When LaOBr [P4/nmm, No. 129] is calculated with DFT (r2SCAN), the maximum zone-center phonon frequency without the nonanalytic correction is 454 cm^-1, the Raman shift of the strongest line from 120 to 400 cm⁻¹ is 313 cm^-1, the Raman scattering efficiency of the strongest peak in the 120–400 cm⁻¹ range is 144.0 10⁻⁹ per cm and steradian, the total Raman dS/dΩ (non-LO modes, 120–400 cm⁻¹) is 167.9 10⁻⁹ per cm and steradian and the integrated intensity of the strongest Raman peak between 120 and 400 cm⁻¹ relative to the whole spectrum is 30 %.

We ran r2SCAN+rVV10 on AuTe2Br [Cmcm, No. 63] and found that its mean atomic volume is 28.4 Å3/atom.

We ran r2SCAN+rVV10 on KPbClF2 [Cmcm, No. 63] and found that its formation energy from the elements is -2.47 eV per atom.

We ran r2SCAN+U on LiUF6 [R-3, No. 148] (remark: the magnetic order is undecided) and found that its site magnetic moment (max.) is 0.88 μ_B, its saturation magnetization is 0.10 T and its ferromagnetic stabilization energy relative to the lowest competing magnetic order is 0.0 meV per magnetic atom.

We ran r2SCAN+rVV10 on CrBr2 [C2/m] and found that its site magnetic moment (max.) is 3.52 μ_B, its saturation magnetization is 0.00 T and its ferromagnetic stabilization energy relative to the lowest competing magnetic order is -18 meV per magnetic atom.

When HfZr2I2Br4 [Cm, No. 8] is calculated with DFT (r2SCAN), the electron DOS mass is 1.32 m_0, the electron effective mass in the lightest direction is 0.57 m_0, the m*_e along the heaviest axis is 1.05 m_0, the energy separation to the next conduction band at the CBM is 0.15 eV, the density of states effective mass of holes m_dh is 1.67 m_0 and the lowest hole effective mass in any crystal direction is 0.43 m_0.

We ran a learned potential, harmonic, on a structure that the potential relaxed and DFT didn't on KNaSe [Pnma, No. 62] (element: K) and found that its frequency of the softest zone-centre optic mode with a machine-learning interatomic potential (negative when imaginary) is 63 cm^-1, its ML-potential frequency of the top Gamma-point phonon excluding the LO shift is 199 cm^-1, its minimum phonon frequency over cell-doubling q-points with a machine-learned interatomic potential (negative values denote imaginary frequencies) is 41 cm^-1, its largest imaginary phonon frequency from a machine-learning potential (given as negative, 0 if none) is 0 cm^-1, its highest phonon wavenumber calculated with a machine-learning force field is 216 cm^-1 and its MLIP-predicted mean phonon wavenumber is 127 cm^-1.

When ScMnB4 [Cmmm] is calculated with DFT (r2SCAN), the site magnetic moment (max.) is 1.74 μ_B, the saturation magnetization is 0.00 T, the abs((N_↑ − N_↓)/(N_↑ + N_↓)) at E_F is 0.0 % and the ferromagnetic stabilization energy relative to the lowest competing magnetic order is -14 meV per magnetic atom.

We ran DFT (PBEsol) on VPtAl [F-43m] and found that its net magnetic moment μ is 0.00 Bohr magnetons per atom.

When CrSBr [P42/mmc] is calculated with DFT (r2SCAN), the electron DOS mass is 0.44 m_0, the electron effective mass in the lightest direction is 0.10 m_0, the m*_e along the heaviest axis is 2.49 m_0, the energy separation to the next conduction band at the CBM is 0.28 eV, the density of states effective mass of holes m_dh is 1.21 m_0 and the lowest hole effective mass in any crystal direction is 0.38 m_0.

When Nb6PdPt [Pm-3] is calculated with r2SCAN+rVV10, the photon-energy span of the hyperbolic band is 0.00 eV, the CIE 1976 a,b chroma is 2, the CIELAB lightness is 85, the CIE a* is -1, the b* color value (+ yellow, − blue) is -1 and the smallest principal plasma frequency ħω_p is 2.86 eV.

When W2TcAlSi5 [P4/nmm, No. 129] is calculated with DFT (r2SCAN), the density is 8.71 g/cm^3, the energy above the convex hull of competing phases is 3 meV per atom, the cohesive energy (E_coh) is 5.89 eV per atom and the N(E_F) is 0.06 per eV per atom.

We ran r2SCAN+rVV10, averaged at 300 K on GaTeI [P3m1, No. 156] and found that its average hole effective mass is 1.55 m_0.

When ordered LuOI0.5Br0.5 [P4/nmm, No. 129] is calculated with r2SCAN with spin-orbit coupling, the r2SCAN spin splitting at the valence band maximum is 0.000 meV, the Rashba spin-orbit coupling strength at the top of the valence band in r2SCAN is 0.00 eV Å, the CB-edge spin splitting Δ_c from r2SCAN is 0.000 meV, the r2SCAN Rashba coefficient α_R at the CBM is 0.00 eV Å and the valence-band-edge valley splitting calculated with r²SCAN is 0.000 meV.

We ran DFT (r2SCAN) on Ba2BiSb2 [Immm, No. 71] and found that its net magnetic moment μ is 0.00 Bohr magnetons per atom.

When Cs2Li2TiO4 [P-1, No. 2] is calculated with hybrid DFT (HSE06), the mean atomic volume is 17.3 Å3/atom.